ordered Mg₀.₅Zn₀.₅O (space group Cm), -3% isotropic strain within the (001) plane by PBEsol => effective mass of electrons 0.27 m0
ordered AlAs₀.₅Sb₀.₅ (space group P4̄m2) by PBE+D3(BJ) => S-wave velocity of the polycrystalline material 2.907 km s⁻¹, θ_D^el 325.7 K
PtHg₂ (space group P4/mmm), +3% strain along [110], no Poisson relaxation by r2SCAN (remark: without LO-TO splitting) => ω_max(Γ) 147 cm-1
In₃PAsSb (space group Cm) by PBE+D4 => frequency of the lowest Γ-point optical mode (negative values denote imaginary frequencies) 41.41 cm-1
ordered Mg₀.₂Zn₀.₈O (space group R3m), +1% isotropic strain within the (0001) plane by PBEsol => ε_⊥ (normal to the (0001) plane) -0.821 %
L12 ScAl3 (space group Pm-3m) by PBE => crystallographic density D_x 3.019 g/cm^3, average nearest-neighbor distance 2.904 Å, a 4.107 Å, average of the 12 shortest interatomic distances from the Al site 2.904 Å; vs measured: density = 3.032 g/cm³ (X-ray density), a = 4.106 Å (L12)
Ga₃AlAs₃Sb (space group Cm) by GFN1-xTB (tight binding) (remark: without LO-TO splitting) => ω_max(Γ) 315 cm-1
CrMnB₈ (space group C2/m), ε_[100] = +2.4%, uniaxial by PBE => magnetic moment per atom 0.06 μ_B/atom
Fe4O5 (space group Cmcm) by PBE (remark: not the ground state; doubtful: the average over energy may be far from the value at the Fermi level itself, and can even change the other way) => density of electronic states g(E) within roughly 0.4 eV on either side of the Fermi level 0.752 states/eV per atom, spin polarization P close to the Fermi level -48.59 %
Cu (space group Fm-3m) by LDA (remark: doubtful) => bulk modulus K 198 GPa; vs measured: bulk modulus = 140 GPa (cold-drawn)
W₃MoGeSi₇ (space group Pm), (010) plane strained biaxially by -3%, remaining dimensions unchanged by r2SCAN => average nearest-neighbor distance 2.521 Å, distance from germanium to the closest atom in its first coordination shell 2.549 Å, distance from germanium to the furthest atom in its first coordination sphere 2.623 Å
Ta₂O₅ (space group Cm), [010], [001] shear strain component = +4.5% by r2SCAN (remark: doubtful) => m_h* (harmonic average over directions) 2.360 m0